compound; case; functional; remark; smallest-magnitude principal value of the ¹³C hyperfine tensor [MHz]; intermediate-magnitude principal value of the ¹³C hyperfine tensor [MHz]; largest-magnitude principal component of the carbon-13 HFC tensor [MHz]; part of the ¹³C hyperfine constant a_iso due to core-electron spin polarization [MHz]
4H-SiC; Pd_{Si}, 4H polytype, charge -2, spin 1, on the hexagonal site of Si, about C3v symmetry, nucleus: C with 3 Si at 1.80 Å and 1 Pd at 2.14 Å, 2.14 Å from the atom with the most spin; HSE; the ground state is unsure; -3.54; -3.54; -4.86; -0.74